Sn₂Sr in R3̄m, no. 166 / r2SCAN / imaginary part of the dielectric constant due to interband transitions at 3 eV 15 / imaginary part of the dielectric constant due to interband transitions at 5 eV 5.8
C₁₃H₁₀Cl₂N₂PtS in P1̄, no. 2 / r²SCAN+SOC / valence-band spin splitting 0.00 meV / linear-in-k valence-band spin-splitting parameter 0.00 eV Å / conduction-band spin splitting 0.00 meV / spin-splitting parameter α of the conduction band 0.00 eV Å